- In₆N₂P₂SbAs (space group P1): r2SCAN ρ_calc 5.746 g/cm³, avg. NN distance rNN 2.336 Å, unit cell dimension a 6.974 Å, cell parameter along the b axis 6.976 Å, cell length c 7.052 Å, average distance from the In site to its first coordination shell 2.234 Å
- Li₄PbSb₂ (space group R-3m): HSE06 ρ_calc 5.063 g/cm³, avg. NN distance rNN 2.837 Å, unit cell dimension a 4.737 Å, cell length c 24.23 Å, avg. NN distance at the Pb site (14 neighbors) 3.318 Å
- Mo₃W₂Al (space group P4/mmm): r2SCAN ρ_calc 12.11 g/cm³, avg. NN distance rNN 2.708 Å, unit cell dimension a 3.164 Å, cell length c 9.346 Å, avg. NN distance at the Mo site (14 neighbors) 2.907 Å
- Ca2MoCuN2 (space group Pmmm): r2SCAN ρ_calc 4.502 g/cm³, avg. NN distance rNN 2.115 Å, unit cell dimension a 3.644 Å, cell parameter along the b axis 3.922 Å, cell length c 6.907 Å, avg. NN distance at the Mo site (2 neighbors) 1.961 Å
- ScPSe (space group I4/mmm): PBEsol ρ_calc 4.894 g/cm³, avg. NN distance rNN 2.627 Å, unit cell dimension a 3.560 Å, cell length c 16.59 Å, avg. NN distance at the P site (4 neighbors) 2.517 Å
- ordered Pd₂Si₀.₅Ge₀.₅ (space group Imma): r2SCAN ρ_calc 9.685 g/cm³, avg. NN distance rNN 2.390 Å, unit cell dimension a 5.342 Å, cell parameter along the b axis 5.352 Å, cell length c 12.63 Å, Si–neighbour distance averaged over the 9 closest atoms 2.588 Å
- Al₃In₃SbAs₅ (space group Cm): r2SCAN ρ_calc 4.699 g/cm³, avg. NN distance rNN 2.529 Å, unit cell dimension a 7.318 Å, cell parameter along the b axis 12.62 Å, cell length c 7.467 Å, angle β between the conventional lattice vectors a and c 109.1 deg
- BeMg3TeS3 (space group R3m): HSE06 ρ_calc 2.802 g/cm³, avg. NN distance rNN 2.316 Å, unit cell dimension a 7.941 Å, cell length c 9.950 Å, avg. NN distance at the Mg site (4 neighbors) 2.532 Å
- B1 CsF, ε_[001] = -0.8%, uniaxial: r2SCAN ρ_calc 4.660 g/cm³, avg. NN distance rNN 2.983 Å, shortest F–neighbor distance in the first coordination shell 2.983 Å, maximum first-shell F–neighbour separation r_max 3.012 Å, average strain perpendicular to the loading direction 0.165 %; vs experiment: unstrained CsF (Fm-3m): density = 4.6 g/cm³
- D019 TiAl₃: r2SCAN ρ_calc 3.435 g/cm³, avg. NN distance rNN 2.760 Å, unit cell dimension a 5.536 Å, cell length c 4.692 Å, shortest Al–X distance (X any atom) 2.757 Å; vs experiment: TiAl3 (I4/mmm): density = 3.4 g/cm³
- Ba₂CaAu (space group P4/mmm): r2SCAN ρ_calc 4.979 g/cm³, avg. NN distance rNN 3.581 Å, unit cell dimension a 4.045 Å, cell length c 10.43 Å, avg. NN distance at the Ca site (12 neighbors) 4.275 Å
- YScV₂O₈ (space group I-4): r2SCAN ρ_calc 4.513 g/cm³, avg. NN distance rNN 1.821 Å, unit cell dimension a 4.951 Å, cell length c 10.92 Å, Sc–neighbour distance averaged over the 8 closest atoms 2.263 Å, Y–neighbour distance averaged over the 8 closest atoms 2.340 Å
- ordered KRbSe₀.₅Te₀.₅ (space group R3m): r2SCAN ρ_calc 2.814 g/cm³, avg. NN distance rNN 3.451 Å, unit cell dimension a 5.752 Å, cell length c 28.15 Å, Rb–neighbour distance averaged over the 4 closest atoms 3.523 Å, K–neighbour distance averaged over the 4 closest atoms 3.522 Å
- ordered Sn₀.₂₅Ge₀.₇₅ (space group Imm2): r2SCAN ρ_calc 5.421 g/cm³, avg. NN distance rNN 2.513 Å, unit cell dimension a 4.163 Å, cell parameter along the b axis 13.73 Å, cell length c 7.214 Å, Ge–neighbour distance averaged over the 4 closest atoms 2.534 Å
- Sc₃CoAl₄ (space group Im-3m): r2SCAN ρ_calc 3.523 g/cm³, avg. NN distance rNN 2.848 Å, unit cell dimension a 6.577 Å, Sc–neighbour distance averaged over the 8 closest atoms 2.848 Å, Co–neighbour distance averaged over the 8 closest atoms 2.848 Å
- ordered Sr₁.₅Ca₀.₅NF (space group R-3m): r2SCAN ρ_calc 4.231 g/cm³, avg. NN distance rNN 2.543 Å, unit cell dimension a 7.387 Å, cell length c 18.38 Å, Sr–neighbour distance averaged over the 6 closest atoms 2.627 Å, Ca–neighbour distance averaged over the 6 closest atoms 2.644 Å